{"compound": "NH3 adsorbed on bare wurtzite ZnO(10-10)", "system": "coverage 0.75 per nm², intact", "method": "RPA+rSE@PBEsol//r²SCAN+rVV10", "binding energy to the surface (negative if bound) [eV]": -1.37}
{"compound": "Mo(N(CH3)2)4 adsorbed on Si-terminated tetragonal MoSi2(112) precovered with 3.6 N(CH3)2 per nm²", "system": "supercell area of 1.65 nm²", "method": "rev-vdW-DF2", "remark": "this method missed its lab check on clean surfaces", "ΔE_ads (negative for stable adsorption) [eV]": -0.73}
{"compound": "ReF6 adsorbed on hydroxylated α-Al2O3(0001) with 15.3 × 10¹⁴ bridging OH per cm²", "system": "molecularly adsorbed at 0.73 per nm²", "method": "HSE06-D3//r²SCAN+rVV10", "remark": "not checked against measurements; a bond of the surface opens", "binding energy to the surface (negative if bound) [eV]": -1.20}
{"compound": "CH3(ads) on Ni(111)", "method": "r²SCAN+rVV10//rev-vdW-DF2", "remark": "the same calculation in rev-vdW-DF2 missed its lab check", "ΔE_ads (negative for stable adsorption) [eV]": -2.16, "formation energy referenced to gas-phase CH4 and H2 [eV]": 0.19}
{"compound": "Sn(NMe2)4 adsorbed on bare MgO(100)", "system": "molecularly adsorbed at 0.71 per nm²", "method": "HSE06-D3//r²SCAN+rVV10", "remark": "not checked against measurements", "binding energy to the surface (negative if bound) [eV]": -2.19}
{"compound": "C2H2* on O-precovered Mo(110), 10.7 O nm⁻²", "system": "supercell area of 1.12 nm²", "method": "RPBE//rev-vdW-DF2", "remark": "the same calculation in rev-vdW-DF2 missed its lab check on clean surfaces; the layer has a lower arrangement that the search missed", "ΔE_ads (negative for stable adsorption) [eV]": -2.64, "ΔΔE_ads vs. clean surface (positive = weaker binding) [eV]": 0.77}
{"compound": "HCN* on Si-terminated TaSi2(10-12)", "method": "optB88-vdW//rev-vdW-DF2", "remark": "the same calculation in rev-vdW-DF2 missed its lab check", "ΔE_ads (negative for stable adsorption) [eV]": -2.03, "ΔEf (vs. CH4(g), NH3(g), H2(g)) [eV]": 1.07}
{"compound": "SiH4* on O-precovered Ru(0001), 11.8 O nm⁻²", "system": "supercell area of 1.02 nm²", "method": "optB88-vdW//rev-vdW-DF2", "remark": "the same calculation in rev-vdW-DF2 missed its lab check on clean surfaces; it may split as it lands", "ΔE_ads (negative for stable adsorption) [eV]": -0.30}
{"compound": "BuSH adsorbed on bare W(110)", "system": "coverage 0.88 per nm², intact", "method": "vdW-DF2", "remark": "the same calculation in r2SCAN+rVV10 missed its lab check; at best metastable, as a reacted form is lower in r2SCAN+rVV10", "binding energy to the surface (negative if bound) [eV]": -1.11}
{"compound": "BH3 adsorbed on Cu(111)", "method": "RPBE//rev-vdW-DF2", "remark": "the same calculation in rev-vdW-DF2 missed its lab check", "ΔE_ads (negative for stable adsorption) [eV]": -0.85}
{"compound": "CoAl(110) slab with Al/Co termination carrying adsorbed Al(N(CH3)2)3", "method": "rev-vdW-DF2", "remark": "this method missed its lab check", "ΔE_ads (negative for stable adsorption) [eV]": -2.55, "reaction energy to form it from solid aluminum and gaseous CH4, NH3 and H2 [eV]": 2.42}
{"compound": "Co(0001) with adsorbed C2H4 and no other surface species or termination layer", "system": "molecularly adsorbed at 1.19 per nm²", "method": "rev-vdW-DF2", "remark": "the same calculation in r2SCAN+rVV10 missed its lab check", "binding energy to the surface (negative if bound) [eV]": -1.10}
{"compound": "OH adsorbed on Si(100)-(2×1), with one F on each dimer atom", "system": "coverage 0.85 per nm², intact", "method": "HSE06-D3//r²SCAN+rVV10", "remark": "not checked against measurements; at best metastable, as a reacted form is lower in r2SCAN+rVV10; a bond of the surface opens", "binding energy to the surface (negative if bound) [eV]": -2.92}
{"compound": "NH adsorbed on the hydrogen-terminated Si0.5Ge0.5(100) surface with a (2×1) dimer reconstruction and a single H on each dimer atom", "system": "molecularly adsorbed at 0.82 per nm²", "method": "HSE06-D3//r²SCAN+rVV10", "remark": "not checked against measurements; one random arrangement of the alloy; at best metastable, as a reacted form is lower in r2SCAN+rVV10; a bond of the surface opens", "binding energy to the surface (negative if bound) [eV]": -2.70}
{"compound": "Ir(111) with adsorbed BF3 and no other surface species or termination layer", "system": "molecularly adsorbed at 0.98 per nm²", "method": "r²SCAN+rVV10", "remark": "this method missed its lab check", "binding energy to the surface (negative if bound) [eV]": -0.33}
{"compound": "SF6 adsorbed on fluorinated monoclinic HfO2(001) with 7.6 bridging F per nm²", "system": "molecularly adsorbed at 0.95 per nm²", "method": "r²SCAN+rVV10 in VASP", "remark": "not checked against measurements; one of several forms of this termination; the surface is metastable, as it has a lower form", "binding energy to the surface (negative if bound) [eV]": -0.43}